Computed values

* B₂CS [P3m1]: rev-vdW-DF2 E_f -0.11 eV atom⁻¹
* GaVS2Se2 [P-6m2]: r²SCAN+rVV10 (remark: doubtful: it includes the strain energy of another functional's geometry) E_f -0.50 eV atom⁻¹
* Mg₅S₃Se₂ [R3m]: PBEsol E_f -1.33 eV atom⁻¹
* In₃Pt₂Li [R3m]: WC E_f -0.42 eV atom⁻¹
* FePS3 [C2/m]: rev-vdW-DF2 (remark: not the ground state) E_f -0.32 eV atom⁻¹
* Mo₂ScCsO₈ [P3̄m1]: LDA (remark: doubtful: it includes the strain energy of another functional's geometry) E_f -2.69 eV atom⁻¹
* Ge₅SSe₂Te₂ [P1]: SevenNet-l3i5 (machine-learned potential) E_f -0.16 eV atom⁻¹
* PbSnSr₂O₆ [I4/m]: PBEsol E_f -2.06 eV atom⁻¹
* Zr₂BiLiO₆ [P4/mmm]: PBE E_f -2.38 eV atom⁻¹
* Pb₆CdSe₂Te₅ [R3m]: PW91 (remark: doubtful: it includes the strain energy of another functional's geometry) E_f -0.31 eV atom⁻¹
* CdPbSe₂ [P4/mmm]: rVV10 E_f -0.48 eV atom⁻¹
* Mn₃VO₈ [Pmmm]: PBE E_f -1.87 eV atom⁻¹
* TiNbTaHfO₈ [Cmm2]: BLYP (remark: doubtful: it includes the strain energy of another functional's geometry) E_f -3.14 eV atom⁻¹
* Zn₂Cd₃MgO₆ [P3m1]: WC E_f -1.54 eV atom⁻¹
* W₂InNaO₈ [P2/c], 0% unlike-species pairs, P2/c ordering: r2SCAN E_f -2.26 eV atom⁻¹
* AlSbNP [P3m1]: rev-vdW-DF2 E_f -0.23 eV atom⁻¹